## sodium hexatitanate in C2/m, #12, Va_O⁰ defect (site 2 of 7), 42-site supercell
DFT-HSE06 results
theoretical widest gap near the Fermi level: 3.129 eV
net spin moment of the cell: 2 μB
largest spin moment on one atom: 0.461 μB
measured: undoped Na2Ti6O13 (C2/m): band gap = 3.5 eV (powder)

## CaLa2Te3 in P-3m1
BLYP results
density of states within about 0.2 eV of the Fermi level: 0.554 states/eV per atom

## Ag5 Cu1 Sn6 in R-3, #148
DFT-PBEsol results
energy of formation: -0.01 eV/atom

## Sc3SeS2 in Immm, (001) surface, 11.1 Å film
DFT-HSE06 results
density of states within about 0.2 eV of the Fermi level: 0.395 states/eV per atom

## As5 Sc1 Y4 in I4/m, #87, (100) surface, slab thickness = 9.0 Å
DFT-r2SCAN results
ionization energy: 4.15 eV

## Hf1 Se2 Te2 Zr1 in P3m1, #156
HISS results
density of states within about 0.4 eV of the Fermi level: 0.113 states/eV per atom

## In2 Mg1 O6 V1 in R3, #146, Mg_In⁰ defect (site 2 of 2), 40-site supercell
N12 results
density of states within about 0.4 eV of the Fermi level: 0.269 states/eV per atom
spin polarisation near the Fermi level: 76.18 %
net spin moment of the cell: 2.998 μB
largest spin moment on one atom: 0.853 μB

## Cr1 Mg1 O3 in R-3, #148, (0001) surface, slab thickness = 9.1 Å
HSEsol results
largest spin moment on one atom: 1.962 μB

## Ag2 Ga4 La3 in C2/m, #12, (010) surface, slab thickness = 9.2 Å
SOGGA results
remark: doubtful: it includes the strain energy of another functional's geometry
surface energy: 1.26 J/m2

## Mn5Si3-type Y5Si3, Pd_Si defect, sublattice concentration 1/12
rMS-RPBEl results
remark: doubtful: it includes the strain energy of another functional's geometry
substitution energy: 0.60 eV

## Co1 Ge1 Y1 in P4/nmm, #129, Va_Ge⁰ defect, 24-site supercell, all Δμ = 0 relative to the elemental phases
SevenNet-l3i5 (machine-learned potential) results
defect formation energy: 3.18 eV

## Pd1 Ta1 in P4/mmm, #123, (110) surface, slab thickness = 3.9 Å
DFT-PBEsol results
work function: 4.26 eV

## Te4 Zr5 in I4/m, #87, Hf_Zr defect (7-fold site), sublattice concentration 1/15
DFT-HSE06 results
remark: doubtful: it includes the strain energy of another functional's geometry
substitution energy: 0.45 eV

## aluminum fluoride in Pm-3m, #221, Ge_Al defect, sublattice concentration 1/16
vdW-DF-cx results
remark: doubtful: it includes the strain energy of another functional's geometry
substitution energy: 7.30 eV

## Au3 Sb1 Sn2 in C2/c, #15
DFT-HSE06 results
density of states within about 0.4 eV of the Fermi level: 0.337 states/eV per atom

## Ag2 Al1 Ga1 Se8 Zn4 in Amm2, #38
DFT-HSE06 results
density: 5.219 g/cm³
mean distance to the nearest neighbour: 2.452 Å
lattice constant a: 8.263 Å
lattice constant b: 8.261 Å
lattice constant c: 11.24 Å
mean distance from Al to its 4 nearest neighbours: 2.396 Å